Simulation summary

Crystal  Space group  Case  Functional  Remark  Result
vacancy-compensated Dy-doped Pca2₁ ZrO2, Dy on 6.25% of cation sites and vacancies on 1.56% of O sites  -  fully relaxed, one Zr30Dy2O63 SQS, lowest unconstrained polarization switching pathway found for 32 f.u.  HSE06 on r2SCAN+rVV10 geometries  4f levels left out  theoretical band gap (at the transition state) 5.21 eV
aqueous oxidation of the Si-H bond of Si(OSiH3)(SiH3)2-H (a cluster model of silicon's native oxide) by HO2⁻  -  3 additional explicit water molecules, 1 M etchant, stepwise oxidation  r2SCAN-D4/SMD//B3LYP-D4  this method missed its lab check  Gibbs energy of the reactant complex relative to the separated reactants (25 °C) 21.4 kJ/mol; Gibbs energy of the intermediate relative to the separated reactants (adduct, 25 °C) -1.6 kJ/mol; Gibbs energy of the second transition state relative to the separated reactants (H-O forms, Si-H breaks and O-O breaks, 25 °C) 7.4 kJ/mol; Gibbs energy of the product complex relative to the separated reactants (25 °C) -445.9 kJ/mol
ruthenium aluminide  Pm-3m  step running along the [1-11] direction on the (110) facet, unreconstructed monatomic step, vicinal (3 2 -1) surface, terrace width 6.1 Å, Ru atom with coordination number 8 (cutoff 3.09 Å)  PBEsol  -  outward displacement from the bulk site (normal to the vicinal surface) -0.19 Å; mean change in its bond lengths from the bulk -2.8 %; centre of its occupied d states (relative to the Fermi level) -1.88 eV
N2 adsorbed on Co/Si-terminated CoSi2(110)  -  -  rev-vdW-DF2  -  zero-point energy change on adsorption 0.06 eV; net Bader charge on the adsorbate -0.22 e; work function change on adsorption (one adsorbate per 1.21 nm²) 0.08 eV; highest harmonic wavenumber of the adsorbate 2165 cm-1
clean (111) facet of Pt  -  reaction EtOH → OEt* + H* (by O-H scission; EtOH = ethanol), cell footprint 1.07 nm², gas pressure set to 10 Pa  transition-state theory on optB88-vdW//r2SCAN+rVV10  r2SCAN+rVV10 missed its lab check on sticking probabilities; assumes that the H is carried off; its electronic state is in doubt; with estimated vibrations  log10 of the net rate per site in s⁻¹, ignoring competing reactions (150 °C) -0.4; log10 of the net rate per site in s⁻¹, ignoring competing reactions (250 °C) -0.3; log10 of the net rate per site in s⁻¹, ignoring competing reactions (350 °C) -0.2; log10 of the net rate per site in s⁻¹, ignoring competing reactions (450 °C) -0.1
a single C adatom on Ti(0001)  -  -  RPBE  the same calculation in r2SCAN+rVV10 missed its lab check on barriers; the adatom is metastable, as it's lower once it enters or rearranges the surface; it may sink or react before it hops  hopping diffusion barrier in the easiest direction 0.467 eV
the reaction Mo(N(CH3)2)4* + H* → Mo(N(CH3)2)3* + HN(CH3)2* on Mo/N-terminated β-Mo2N(001)  -  -  RPBE//rev-vdW-DF2  a lower path, on which other bonds change too, may exist  activation barrier from the separately adsorbed reactants 1.27 eV
zinc-blende indium phosphide  -  B_In defect, charge 0, atom: In with 4 P at 2.55 to 2.62 Å, 4.0 Å from the defect  PBEsol ΔSCF on r2SCAN geometries  such values missed their lab check, which had only other elements; one k-point can split like atoms by about 0.3 eV  core-level In 3d binding-energy shift (relative to the perfect crystal) 0.02 eV